Calculated properties

| Formula | Space group | Functional | Result |
|---|---|---|---|
| monoclinic Al4W3Ge2 | C2 | r2SCAN | ρ × λ (worst axis) 43.5 ×10⁻¹⁶ Ω m² |
| tetragonal Ga3Pt4CaBa2 | P-4m2 | r2SCAN | ρ × λ (worst axis) 27.6 ×10⁻¹⁶ Ω m² |
| Sr6Cu2N | P21/c | r2SCAN | ρ × λ (worst axis) 42.1 ×10⁻¹⁶ Ω m² |
| BaEuCu2Sb2 | P-3m1 | r2SCAN+rVV10 | ρ × λ (worst axis) 385 ×10⁻¹⁶ Ω m²; spin polarization of the current 95 % |
| Ta2VSe6 | C2/m | r2SCAN+rVV10 | ρ × λ (worst axis) 743 ×10⁻¹⁶ Ω m² |
| Li5In4 | P-3m1 | r2SCAN | ρ × λ (worst axis) 25.1 ×10⁻¹⁶ Ω m² |
| monoclinic GeV2S4 | C2/m | r2SCAN | ρ × λ (worst axis) 329 ×10⁻¹⁶ Ω m² |
| monoclinic TiHfCa2As4 | P2/m | r2SCAN | ρ × λ (worst axis) 73.2 ×10⁻¹⁶ Ω m² |
| tetragonal GaPtRhSc | I-4m2 | r2SCAN | ρ × λ (worst axis) 54.8 ×10⁻¹⁶ Ω m² |
| orthorhombic SnPd2Sb | Pbcm | r2SCAN | ρ × λ (worst axis) 15.5 ×10⁻¹⁶ Ω m² |
| trigonal PuTh2Se3 | P-3m1 | r2SCAN+rVV10 | ρ × λ (worst axis) 25.9 ×10⁻¹⁶ Ω m² |
| Ca13Mg2 | P-1 | r2SCAN | ρ × λ (worst axis) 23.2 ×10⁻¹⁶ Ω m² |